Computed values

When BrCu in P63mc, #186 (on the lattice of CuCl) is calculated with GFN1-xTB (tight binding), the electron effective mass is 0.24 electron masses. In experiments on unstrained BrCu (zinc blende, F-43m), the electron mass is 0.21 m_e.
We ran r²SCAN on NaN3 in R-3m (started as R-3m) and found that its electron effective mass is 1.49 electron masses.
We ran LDA on AlN2Sc in R3m, #160 (remark: doubtful: the k-points may have missed a band edge, or a crossing of bands) and found that its electron effective mass is 1.49 electron masses.
We ran RPBE+SOC on HgMgS2 in P-4m2, #115 (-2% uniaxial strain along [001]) and found that its electron effective mass is 0.18 electron masses.
We ran r²SCAN on BaFBr in P4/nmm (on the lattice of BaFCl) and found that its electron effective mass is 0.49 electron masses.
When LiZnP in F-43m (at 12 GPa) is calculated with PBEsol+D3(BJ), the electron effective mass is 0.31 electron masses.
We ran PBE on C2SiZr in P3m1, #156 and found that its electron effective mass is 0.25 electron masses.
When Be2HgS3 in P3m1, #156 is calculated with LDA, the electron effective mass is 0.23 electron masses.
When Al2AsP in P-4m2, #115 (+2% biaxial strain in the (001) plane, other dimensions held) is calculated with PBE+D3(BJ), the electron effective mass is 0.30 electron masses.
When rock-salt ClLi (+3.6% biaxial strain in the (001) plane, other dimensions held) is calculated with PBE, the electron effective mass is 0.47 electron masses.
When ceria (CeO2) (+0.75% biaxial strain in the (001) plane) is calculated with mBJ (remark: doubtful), the electron effective mass is 4.31 electron masses.
When Si5Sn3 in P-43m, #215 is calculated with PBE, the electron effective mass is 0.17 electron masses.
We ran WC on zinc-blende GeSi (-1% biaxial strain in the (001) plane) and found that its electron effective mass is 0.26 electron masses.
We ran optB86b-vdW on InN2Sc in R-3m, #166 (+5.4% shear strain between [0001] and [1-100]) and found that its electron effective mass is 0.70 electron masses.
When Ag3Cl4K in Pm-3m, #221 is calculated with PBEsol, the electron effective mass is 0.28 electron masses.
We ran r²SCAN on defect chalcopyrite HgGa2Te4 in I-4 and found that its electron effective mass is 0.28 electron masses.
We ran PBEsol on B3 BeSe and found that its electron effective mass is 0.34 electron masses.
When cubic BaF2 in Fm-3m, #225 (+3% uniaxial strain along [110]) is calculated with MS2, the electron effective mass is 0.50 electron masses.
We ran PBEsol on antifluorite K2Te (+1% uniaxial strain along [001]) and found that its electron effective mass is 0.29 electron masses.
When AlGa2PSb2 in I-4m2, #119 is calculated with PBEsol, the electron effective mass is 0.18 electron masses.
We ran LDA on zinc-blende ZnS in F-43m (+2.4% biaxial strain in the (001) plane, other dimensions held) and found that its electron effective mass is 0.15 electron masses. Measurements on unstrained ZnS (zincblende, F-43m) find an electron mass of 0.3 m_e (298 K).
We ran PBE on cristobalite-like GeSe2 in I-42d, #122 and found that its electron effective mass is 0.77 electron masses.
We ran PBE on 3C-GaP (-0.5% biaxial strain in the (001) plane) and found that its electron effective mass is 0.32 electron masses. When unstrained GaP (F-43m) is measured, the electron mass is 0.35 m_e (298 K).
When TeZn in F-43m, #216 (-1.5% biaxial strain in the (110) plane, other dimensions held) is calculated with RPBE, the electron effective mass is 0.11 electron masses. Experiment gives unstrained TeZn (cubic (Td), F-43m) an electron mass of 0.12 m_e (single crystal).